formula & space group & system & method & remark & result \\
\hline
FeNiSb6 & C2/m & - & vdW-DF2 & - & computed energy separation between the highest filled and lowest empty states 0.130 eV \\
Sr2PtNi3Sb4 (strontium platinum nickel antimonide) & P-4m2 & neutral Vac_Sb defect (site 1 of 3), calculated in a cell of 30 atoms & DFT (PBEsol) & - & density of states N(E) averaged over approximately E_F ± 0.4 eV 0.588 states/eV per atom \\
Pt4Pd3Al intermetallic & C2/m & Cd_Al defect, substitution level 1/4 & MS0 & - & density of states N(E) averaged over approximately E_F ± 0.4 eV 0.944 states/eV per atom \\
ordered Mg0.75Zn0.25O & Imm2 & Ga_Zn defect, substitution level 1/4 & DFT-LDA & doubtful: it includes the strain energy of another functional's geometry & energy of substitution 0.59 eV \\
C2N3Nb4V & P3m1 & neutral Va_C defect (next to 3 Nb and 3 V), calculated in a cell of 40 atoms & DFT (PBEsol) & - & density of states N(E) averaged over approximately E_F ± 0.4 eV 0.459 states/eV per atom \\
Rb4K2Fe2O5 (rubidium potassium iron oxide) & Cm & Ni_Fe defect (site 1 of 2), substitution level 1/4 & LDA+U & - & total spin moment per cell 2 μB; largest local magnetic moment (spin contribution) 3.554 μB \\
Ag2GeHgS3Te & Cm & (010) surface, 8.0 Å thick & HSE06 hybrid DFT & - & computed smallest valence-to-conduction band gap at the same k-point 2.201 eV \\
CaCl2Cs2I2 & I4/mmm & - & HSE06 hybrid DFT & - & computed maximum bandgap in the neighbourhood of the Fermi energy 5.372 eV; computed energy separation between the highest filled and lowest empty states 5.372 eV \\
ordered Ta2W0.5Mo2.5 & P4/mmm & - & MACE-MPA-0 (machine-learned potential) & - & lowest zone-center optical phonon frequency (negative if imaginary) 46.05 cm⁻¹ \\
CdZn2Se3 (cadmium zinc selenide) & Cc & (010) surface, 6.1 Å thick & r2SCAN+D4 & - & computed smallest valence-to-conduction band gap at the same k-point 2.163 eV \\
TiRuNiPt & Pmmm & - & vdW-DF2 & - & density of states N(E) averaged over approximately E_F ± 0.4 eV 0.925 states/eV per atom \\
cubic O3Re & Pm-3m & As_O defect, substitution level 1/24 & DFT (PBEsol) & doubtful & energy of substitution 4.87 eV \\
Hf4RhPd intermetallic & Cmmm & (100) surface, 9.2 Å thick & BEEF-vdW & doubtful: it includes the strain energy of another functional's geometry & surface formation energy 1.94 J/m² \\
Y2SSe2 & Cmcm & neutral Y vacancy (6-fold site), 30-atom cell & r2SCAN meta-GGA & doubtful & total spin moment per cell 0.111 μB; largest local magnetic moment (spin contribution) 0.018 μB \\
Pb6S2Se3Te & P-3m1 & In_Pb defect (site 1 of 3), substitution level 1/24 & r2SCAN meta-GGA & - & lattice parameter a 4.361 Å; c 21.26 Å \\
Ag2C2CaO6 & R-3 & Pb_Ag defect, substitution level 1/8 & r2SCAN meta-GGA & - & average distance from the dopant site to its 3 nearest neighbors 2.353 Å; relative change in mean atomic volume 2.330 % \\
PdAu3 intermetallic & P63/mmc & Li_Pd defect, substitution level 1/6 & r2SCAN meta-GGA & doubtful & energy of substitution -1.20 eV \\
Be2CuGaS4 (beryllium copper gallium sulfide) & I-42m & Si_Ga defect, substitution level 1/4 & HSE06 hybrid DFT & doubtful: it includes the strain energy of another functional's geometry & energy of substitution 2.78 eV \\
Ge2IrSiSr & Fmm2 & - & PET-MAD-S 1.6 (machine-learned potential) & - & ΔH_mix relative to SrIrGe3 (I4mm) and SrIrSi3 (I4mm) 17.53 meV per atom \\
AgAuIn3PdY3 & P3 & neutral N_i defect, calculated in a cell of 27 atoms & DFT (PBEsol) & - & density of states N(E) averaged over approximately E_F ± 0.4 eV 0.435 states/eV per atom \\
U4Re7Si6 (uranium rhenium silicide) & Im-3m & neutral Si_i defect, 34-atom simulation cell, with respect to the elemental phases & HSE06 hybrid DFT & doubtful: it includes the strain energy of another functional's geometry & defect formation enthalpy ΔH_f 3.48 eV \\
VSnSe4 (vanadium tin selenide) & C2/m & nanosheet, number of layers: 2 & EV93 & - & density of states N(E) averaged over approximately E_F ± 0.2 eV 0.388 states/eV per atom; spin polarization P close to the Fermi level 77.78 %; largest local magnetic moment (spin contribution) 1.285 μB \\
B6N3P2As & P3m1 & neutral P-on-B antisite (site 5 of 6), 48-atom cell, from the pure elements & r2SCAN meta-GGA & - & defect formation enthalpy ΔH_f 5.51 eV \\
AsIn4N2P & P3m1 & Si_P defect, substitution level 1/4 & HSE06 hybrid DFT & - & energy of substitution 1.84 eV \\